Computed values

compound	space group	system	method	remark	isotropic ³¹P hyperfine coupling a [MHz]	axial ³¹P hyperfine coupling b (A∥ = a + 2b) [MHz]
zincblende InP	F4̄3m	antisite indium on the phosphorus sublattice (In_P), charge +3, spin 1/2, about Cs symmetry, nucleus: P with 4 In at 2.49 to 2.57 Å, 4.51 Å from the atom with the most spin, mean of 2 alike	r2SCAN on HSE06 geometries	this charge is never the stable one; the isotropic part lacks core polarization	44.4	18.0
zincblende GaP	-	titanium dopant on a gallium site (Ti_Ga), charge 0, spin 1/2, about D2 symmetry, nucleus: P with 3 Ga at 2.35 to 2.37 Å and 1 Ti at 2.42 Å, 2.42 Å from the atom with the most spin, mean of 4 alike	PBEsol on HSE06 geometries	another electronic state than HSE06's; the isotropic part lacks core polarization; in a test radical the isotropic part was over 25% off the all-electron value	-45.7	-2.91
4H-SiC	-	magnesium–phosphorus complex (Mg_Si–P_C), 4H polytype, charge +2, spin 3/2, on the quasi-cubic site of C and the quasi-cubic site of Si, about C3v symmetry, nucleus: P with 3 Si at 2.17 Å and 1 Mg at 2.39 Å, part of the defect, 3.18 Å from the atom with the most spin	PBEsol on HSE06 geometries	the isotropic part lacks core polarization; in a test radical the isotropic part was over 25% off the all-electron value	97.8	20.8
HfSiO4	I41/amd	P on Si's site next to Ti on Hf's site, charge -1, spin 1, about Cs symmetry, nucleus: P with 4 O at 1.51 to 1.56 Å, part of the defect, 3.17 Å from the atom with the most spin	PBEsol on HSE06 geometries	the isotropic part lacks core polarization; in a test radical the isotropic part was over 25% off the all-electron value	3.29	1.44
zinc-blende SiGe	F-43m	P on Ge's site next to interstitial O, an ordered alloy, charge 0, spin 1/2, about Cs symmetry, nucleus: P with 1 O at 1.59 Å and 3 Si at 2.31 to 2.32 Å, part of the defect and with the most spin	hybrid DFT (HSE06)	this charge is never the stable one; probably depends on the cell's size; sensitive to the k-mesh; the isotropic part lacks core polarization	360	32.4
alpha-Ge	-	phosphorus–vacancy complex (P_Ge–V_Ge), at the measured lattice, charge -2, spin 1/2, about Cs symmetry, nucleus: P with 3 Ge at 2.38 Å, part of the defect, 3.62 Å from the atom with the most spin	hybrid DFT (HSE06)	probably depends on the cell's size; sensitive to the k-mesh; the isotropic part lacks core polarization	-7.63	0.60